amorphous InGaZnO4, O atom (of a hydroxyl; neighbours Ga at 1.93 Å (which has 4 O), Ga at 1.95 Å (5 O); H at 0.978 Å; 0.98 Å from the defect) at interstitial H (charge +1; as a hydroxyl; nearest metals Ga at 2.4 Å, Ga at 2.5 Å, Zn at 2.7 Å, Ga at 3.0 Å and Ga at 3.1 Å) by r2SCAN with a full core hole (remark: such values missed their lab check; a learned potential made the glass) => chemical shift of the O K absorption edge onset vs. the same atom with the defect absent 2.22 eV, change in oxygen K-edge X-ray absorption centroid energy from that of the same atom without the defect 0.80 eV